optPBE-vdW gives indium gallium zinc oxide (space group R3m, No. 160) a calculated E_gap of 1.12 eV. Experimentally, InGaZnO4 (R-3m) has a band gap of 3.5 eV (single crystal).
HSE06 gives ThCr2Si2-type SrCo2Si2 (biaxially strained by -0.5% in the (001) plane) a mean atomic volume of 16.2 Å^3/atom.
r2SCAN predicts that Rb2P3N3 (space group Fmmm, No. 69) has a formation energy from the elements of 0.04 eV atom⁻¹.
HSE06 predicts that SrMg5N2Sb2 (space group I4/mmm, No. 139) (remark: doubtful: the cell and its end members may not have kept one structure) has a formation energy referenced to the Pm-3m phases of Sr3NSb and Mg3NSb of 77.05 meV per atom.
MACE-MPA-0 (machine-learned potential) predicts that Tl3InP2Bi2 (space group C2) has a bulk modulus B0 of 37 GPa.
rVV10 gives W3TiSe4Te4 (space group Pmm2, No. 25) an electronic DOS in a window of about ±0.4 eV centered on the Fermi energy of 0.429 states/eV per atom, a Voigt–Reuss–Hill shear modulus of 25.64 GPa, a Young's modulus (Voigt–Reuss–Hill average) of 64.04 GPa and a VRH Poisson's ratio of 0.249.
MACE-MPA-0 (machine-learned potential) predicts that PbCu2O3 (space group Cmmm, No. 65) has a min. optical phonon freq. at Γ (imag. as negative) of -152.4 cm^-1.
r2SCAN gives MgZn5O6 (space group P-3m1, No. 164) (at 3 gigapascals) a low-frequency dielectric constant of 19.3.
PET-OMat-S (machine-learned potential) predicts that BaMg2S3 (space group Immm) (remark: without LO-TO splitting) has a highest Γ-point phonon frequency of 330 cm^-1.
PBEsol predicts that CaCdAg4 (space group F-43m, No. 216) has a Drude plasma energy ħω_p averaged over directions of 5.688 eV, a ρ0λ averaged over transport directions of 11.60 10⁻¹⁶ Ω m², a VRH Poisson's ratio of 0.347, a longitudinal wave speed cL in a polycrystal of 3.768 km/s, an isotropic aggregate VS of 1.823 km/s and a θD from the mean sound velocity of 225.8 K.
PBEsol gives In2AlGaS6 (space group P1, No. 1) (remark: doubtful) a directionally averaged hole effective mass (harmonic mean) of 0.556 m_e.
PBEsol gives FeCo4Al3 (space group P4/mmm, No. 123) (constrained to the FeCo4Ga3 lattice) an electronic DOS in a window of about ±0.2 eV centered on the Fermi energy of 0.416 states/eV per atom, a spin polarization P close to the Fermi level of 24.22 % and a largest local magnetic moment (spin contribution) of 2.819 Bohr magnetons.
PET-OMAD-S (machine-learned potential) predicts that half-Heusler MgCuSn has a Voigt–Reuss–Hill shear modulus of 36.53 GPa, a Young's modulus (Voigt–Reuss–Hill average) of 92.84 GPa, an elastic constant C11 of 113.9 GPa, an elastic constant C12 of 44.28 GPa, an elastic constant C44 of 37.74 GPa and a VRH Poisson's ratio of 0.271.
revTPSS predicts that HfMoZn4 (space group F-43m, No. 216) has an electronic DOS in a window of about ±0.2 eV centered on the Fermi energy of 0.449 states/eV per atom.
HSE06+BSE predicts that RbSrSbCl6 (space group P312, No. 149) (constrained to the RbCaSbCl6 lattice) has an Eb (lowest direct exciton) of 1.234 eV, an energy of the first bright exciton of 3.212 eV and a n(589 nm) with excitonic effects of 1.998.
PBEsol predicts that MoNi3 (space group Pmmm, No. 47) has an electronic DOS in a window of about ±0.2 eV centered on the Fermi energy of 1.040 states/eV per atom, a ⟨vF⟩ of 2.929 10⁵ m/s, a Voigt–Reuss–Hill shear modulus of 99.63 GPa, a Young's modulus (Voigt–Reuss–Hill average) of 263.8 GPa, a Drude plasma energy ħω_p averaged over directions of 5.297 eV and a ρ0λ averaged over transport directions of 7.213 10⁻¹⁶ Ω m².
r2SCAN gives CsNaSe (space group P4/nmm, No. 129) a calculated E_gap of 2.71 eV.
PBEsol predicts that CdHg4S5 (space group Imm2) (remark: doubtful) has an isotropic average of the lattice thermal conductivity tensor at room temperature of 1.129 W/(m K) and a κl,avg (300 K, no isotope scattering) of 1.133 W/(m K).
r2SCAN0 gives CaSnSe2 (space group R-3m, No. 166) a calculated E_gap of 2.23 eV.
r2SCAN predicts that TlAlPAs (space group P3m1, No. 156) has a mass per unit volume of 5.588 g cm⁻³, a ⟨dNN⟩ of 2.473 Å, an a of 4.120 Å, a unit-cell edge length c of 13.63 Å and a ⟨d⟩ from the Tl site to its 4 NNs of 2.612 Å.
LDA gives Cs3Rb5Te4 (space group Pm, No. 6) a calculated E_gap of 1.44 eV.
HSE06 gives MnAlSi (space group Pnma, No. 62) an effective mass of electrons of 0.88 m_e.
PBEsol predicts that TaSbO (space group P21/c, No. 14) has an electronic DOS in a window of about ±0.4 eV centered on the Fermi energy of 0.480 states/eV per atom.
PET-MAD-S 1.6 (machine-learned potential) predicts that Cs2Sn2BrCl5 (space group Cm, No. 8) has a formation energy from the elements of -1.61 eV atom⁻¹.